Simulation summary

- Ce3ZrO8 (P4/mmm), started as P4/mmm: PBE+U volume 13 Å3/atom
- ScAuC (P63mc): PBE volume 15 Å3/atom